Computed values

Calculations on Ca₂H₃Br(101̄0) (P3̄m1, #164) (10.0 Å thick) with HISS yield an electron affinity of 1.11 eV.

Calculations on Na₅InO₄(0 1 0) (Pmmn, #59) (11.4 Å thick) with r2SCAN+D4 yield an electron affinity of 1.91 eV.

With HISS+SOC, we obtain for Ba₂MgB₂S₆(1 0 0) (C2/m, #12) (9.9 Å thick) an electron affinity of 1.98 eV.

With r²SCAN, we obtain for neutral tellurium on the gallium site (next to 1 In, 1 Se and 2 Te) in a sheet of ordered In₀.₇₅Ga₀.₂₅Te₀.₁₂₅Se₀.₈₇₅ (supercell size: 32 atoms) an electron affinity of 4.86 eV.

With r²SCAN, we obtain for GeSi₂(0 0 1) (Pmna, #53) (film thickness: 5.5 Å, termination: H) an electron affinity of 3.19 eV.

Calculations on tetragonal scheelite BiVO₄(1 0 1) (9.3 Å thick) with PBEsol yield an electron affinity of 3.60 eV.

With HSE06, we obtain for a (110) film of BAs (about 12 Å thick, with N for the outermost As) an electron affinity of 4.48 eV.

Calculations on the (110) surface of Cs2MnBr6 (Fm-3m) (11.2 Å film) with PBEsol yield an electron affinity of 5.47 eV.

With r2SCAN+rVV10, we obtain for Mg₃MnO₄(1 0 0) (I4/mmm, #139) (6.4 Å thick) (remark: not the ground state) an electron affinity of 1.93 eV.

Calculations on SbAlTe₃(1 0 0) (P1̄, #2) (8.1 Å thick) with r²SCAN yield an electron affinity of 4.08 eV.

With revTPSS, we obtain for Ba₂AuO₂I(112̄0) (R3̄m, #166) (8.7 Å thick) an electron affinity of 1.41 eV.

With PBEsol, we obtain for orthorhombic CsO₄I(0 0 1) (Pnma, #62) (7.2 Å thick) an electron affinity of 4.63 eV.

Calculations on a 2D slab of ordered GeS₀.₅Te₀.₅ (Pmc2₁, #26) (4-layer-thick film) with rVV10 (remark: doubtful) yield an electron affinity of 3.71 eV.

Calculations on ordered In₀.₅Ga₀.₅P₀.₅Sb₀.₅(1 0 0) (Pmm2, #25) (18.9 Å thick) with sX-LDA yield an electron affinity of 4.27 eV.

With r²SCAN, we obtain for AgHgSI(0 1 0) (P2₁2₁2₁, #19) (3.8 Å thick) an electron affinity of 3.45 eV.

With vdW-DF-cx, we obtain for the (110) surface of InCu3O2 (Cmce) (9.2 Å film) an electron affinity of 4.06 eV.

Calculations on the (010) surface of MgCd2SSe2 (Immm) (11.0 Å film) with HSE06 yield an electron affinity of 4.21 eV.

Calculations on Ba₂GeO₄(0 0 1) (I4/mmm, #139) (12.9 Å thick) with HSEsol yield an electron affinity of 0.60 eV.

Calculations on ordered Ge₀.₈Si₀.₂(1 0 1) (I4₁/amd, #141) (film thickness: 11.8 Å, termination: H) with r²SCAN yield an electron affinity of 3.39 eV.

Calculations on RbScTe₂(112̄0) (P6₃/mmc, #194) (8.5 Å thick) with r²SCAN yield an electron affinity of 2.88 eV.

Calculations on ordered Mg₀.₅Cd₀.₅Se(0 1 0) (Cm, #8) (10.6 Å thick) with r²SCAN yield an electron affinity of 3.80 eV.

Calculations on Ag₂GeSTe₂(0 1 0) (Cmc2₁, #36) (7.3 Å thick) with r²SCAN yield an electron affinity of 4.56 eV.

With vdW-DF3-opt1, we obtain for the (001) surface of SnGe3 (Cmcm) (4.2 Å film, hydrogen-capped) an electron affinity of 3.49 eV.

With LDA, we obtain for antimony replacing sulfur (next to 2 Te and 1 Zr) in a sheet of ZrTeS₄ (1 in every 48 substituted) (remark: doubtful: the cells may differ in a second way, such as a distortion that only some of them made, so their differences needn't come from the stated change) an electron affinity of 6.12 eV.